First-principles data

When KCON5 (P21/c) is calculated with r2SCAN, the splitting of the top two valence bands is 0.00 eV.
When intermetallic MnPtZn4 (No. 65) is calculated with r2SCAN, the net magnetization is 0.00 μ_B/atom.
We ran r2SCAN+rVV10 on ScOCl (No. 59) and found that its density of states effective mass of holes is 3.6 mₑ, its effective valence band density of states (300 K) is 1.7e+20 cm^-3 and its splitting of the top two valence bands is 0.00 eV.
We ran r2SCAN on titanium vanadium antimonide (Ti6VSb) (No. 38) and found that its principal component of the electric field gradient at the vanadium site is -0.66 ×10²¹ V/m², its V quadrupolar asymmetry parameter η_Q is 0.68, its V quadrupolar coupling constant C_Q (absolute value) is 0.824 MHz, its maximum vanadium nuclear quadrupole resonance (NQR) frequency is 0.168 MHz, its principal component of the electric field gradient at the antimony site is 3.16 ×10²¹ V/m² and its Sb quadrupolar asymmetry parameter η_Q is 0.69.
When Rb2SnAs2S6 (No. 147) is calculated with r2SCAN+rVV10, the mean atoms-in-molecules (AIM) basin volume for Rb is 27.2 Å^3, the mean atoms-in-molecules (AIM) basin volume for Sn is 15.0 Å^3, the mean atoms-in-molecules (AIM) basin volume for As is 20.4 Å^3 and the mean atoms-in-molecules (AIM) basin volume for S is 30.1 Å^3.
We ran r2SCAN on TiMnNi2Pt2Al2 (No. 115) and found that its resistivity–mean free path product along the worst axis is 24.5 ×10⁻¹⁶ Ω m² and its transport spin polarization P_t is -3 %.
When zirconium germanide (ZrGe3) (No. 63) is calculated with r2SCAN, the electron occupation of the 4d subshell per zirconium atom is 3.2, the occupied Zr 4d band center relative to the Fermi level is -3.15 eV, the electron occupation of the 4s subshell per germanium atom is 1.4, the occupied Ge 4s band center relative to the Fermi level is -9.16 eV, the electron occupation of the 4p subshell per germanium atom is 2.7 and the occupied Ge 4p band center relative to the Fermi level is -4.10 eV.
When intermetallic Ra4Pd (No. 10) is calculated with r2SCAN+rVV10, the ε″ (interband, 3 eV) is 3.7 and the ε″ (interband, 5 eV) is 1.5.
We ran r2SCAN on radium manganese phosphide (RaMn2P2) (No. 139) and found that its principal component of the electric field gradient at the radium site is -14.9 ×10²¹ V/m², its Ra quadrupolar asymmetry parameter η_Q is 0.00, its principal component of the electric field gradient at the manganese site is 2.87 ×10²¹ V/m², its Mn quadrupolar asymmetry parameter η_Q is 0.00, its Mn quadrupolar coupling constant C_Q (absolute value) is 22.9 MHz and its maximum manganese nuclear quadrupole resonance (NQR) frequency is 6.87 MHz.
When Sc5S7 (C2/m) is calculated with r2SCAN, the DOS at the Fermi level is 0.17 per eV per atom.
We ran r2SCAN on strontium palladium iridium oxide (SrPdIrO6) (No. 163) and found that its first-order pressure coefficient of the electronic gap is -1.5 meV/GPa, its calculated bandgap volume deformation potential α_V is 0.14 eV, its calculated hydrostatic deformation potential of the lowest direct gap (dE/d ln V) is -0.09 eV, its d(log moment)/d(log volume) is 0.13 and its inverse volume compressibility is 95.2 GPa.
We ran r2SCAN+U on MgNiCm2O6 (No. 148) and found that its Cm spin moment magnitude (with SOC) is 6.21 μ_B.
We ran r2SCAN on Y3CS2 (Immm) and found that its principal component of the electric field gradient at the carbon site is 1.42 ×10²¹ V/m², its C quadrupolar asymmetry parameter η_Q is 0.26, its principal component of the electric field gradient at the sulfur site is 1.18 ×10²¹ V/m², its S quadrupolar asymmetry parameter η_Q is 0.68, its S quadrupolar coupling constant C_Q (absolute value) is 1.98 MHz and its maximum sulfur nuclear quadrupole resonance (NQR) frequency is 1.06 MHz.
We ran r2SCAN on BaGaTeO6 (No. 163) and found that its C11 is 170 GPa, its C12 is 94.6 GPa, its C13 is 56.9 GPa, its C33 is 101 GPa, its C44 is 29.9 GPa and its C15 is 15.8 GPa.
When AgTcF6 (R-3) is calculated with r2SCAN, the net magnetization is 0.25 μ_B/atom.
When TaV2Te6 (C2/m) is calculated with r2SCAN+rVV10, the tantalum 5d density of states at the Fermi energy per eV per tantalum atom is 0.36, the vanadium 3d density of states at the Fermi energy per eV per vanadium atom is 0.61, the tellurium 5s density of states at the Fermi energy per eV per tellurium atom is 0.003 and the tellurium 5p density of states at the Fermi energy per eV per tellurium atom is 0.15.
When intermetallic Pd5Ag2Au2 (No. 2) is calculated with r2SCAN, the bare conduction-electron plasma energy E_p is 4.55 eV, the lowest of the three principal unscreened plasma energies is 3.94 eV, the −Re(ε)/Im(ε) at a wavelength of 633 nm is 0.41, the percentage of solar radiation absorbed by an opaque slab is 35 %, the VLT (10 nm film) is 27 % and the spectral width of the hyperbolic regime is 0.00 eV.
We ran r2SCAN+U on rubidium sodium titanium fluoride (RbNa2TiF6) (No. 58) and found that its formation energy per atom is -3.29 eV per atom.
We ran r2SCAN on intermetallic Nb2Ru3Zn2 (No. 12) and found that its Drude plasma frequency is 3.03 eV, its Fermi-surface rms average of v_F is 3.29 ×10⁵ m/s, its ρ·λ is 20.3 ×10⁻¹⁶ Ω m², its ħω_p,min is 2.70 eV, its largest principal plasma frequency is 3.61 eV and its ρλ product along the best axis is 14.5 ×10⁻¹⁶ Ω m².
We ran r2SCAN+rVV10 on C11H11CuNO7 (No. 2) and found that its C11 is 28.0 GPa, its C12 is 31.4 GPa, its C13 is 9.4 GPa, its C22 is 63.0 GPa, its C23 is 18.7 GPa and its C33 is 45.9 GPa.
When HfZr2Mn9 (P3m1) is calculated with r2SCAN, the net magnetization is 0.00 μ_B/atom.
We ran r2SCAN on CaScGa3 (Cmcm) and found that its ε″ (interband, 0.5 eV) is 45, its ε″ (interband, 0.75 eV) is 21, its ε″ (interband, 1 eV) is 19, its ε″ (interband, 1.25 eV) is 23, its ε″ (interband, 1.5 eV) is 22 and its ε″ (interband, 2 eV) is 16.
We ran r2SCAN on intermetallic Y10Al3Bi3 (No. 189) and found that its yttrium 4d density of states at the Fermi energy per eV per yttrium atom is 0.76, its aluminum 3p density of states at the Fermi energy per eV per aluminum atom is 0.23, its bismuth 6s density of states at the Fermi energy per eV per bismuth atom is 0.007 and its bismuth 6p density of states at the Fermi energy per eV per bismuth atom is 0.059.
We ran r2SCAN+rVV10 on Cs2Ag2US4 (C2/m) and found that its effective valence band density of states (300 K) is 1.2e+20 cm^-3, its separation of the two highest valence bands in the VBM spin channel is 0.33 eV and its absolute VBM↑–VBM↓ separation is 0.81 eV.
We ran r2SCAN on yttrium nickel iridium silicide (Y2NiIr3Si4) (No. 115) and found that its resistivity–mean free path product along the worst axis is 38.7 ×10⁻¹⁶ Ω m² and its transport spin polarization P_t is 13 %.
We ran r2SCAN on zirconium niobium nitride (Zr3NbN3) (No. 63) and found that its ε″ (interband, 3 eV) is 12 and its ε″ (interband, 5 eV) is 5.7.
We ran r2SCAN on intermetallic Mg2IrIn (No. 194) and found that its iridium 5d density of states at the Fermi energy per eV per iridium atom is 0.47, its indium 5s density of states at the Fermi energy per eV per indium atom is 0.076 and its indium 5p density of states at the Fermi energy per eV per indium atom is 0.70.
We ran r2SCAN on intermetallic CaPt2Zn9 (No. 141) and found that its calcium 3d density of states at the Fermi energy per eV per calcium atom is 0.81, its platinum 5d density of states at the Fermi energy per eV per platinum atom is 0.30 and its zinc 3d density of states at the Fermi energy per eV per zinc atom is 0.010.
We ran r2SCAN on CsN3S2O4 (P21/c) and found that its electron effective mass m* is 30.00 mₑ.
When NiV2(PO4)3 (P-1) is calculated with r2SCAN+U, the magnetisation μ_0M is 0.16 T.
We ran r2SCAN on intermetallic Sr2CaGa (No. 123) and found that its C11 is 43.3 GPa, its C12 is 8.7 GPa, its C13 is 14.0 GPa, its C33 is 27.0 GPa, its C44 is 17.2 GPa and its C66 is 14.6 GPa.
We ran r2SCAN on intermetallic Mg2Pd4Pt3 (No. 12) and found that its Re ε_r at 633 nm wavelength is -7.9 and its dielectric loss factor ε″ at 633 nm wavelength is 26.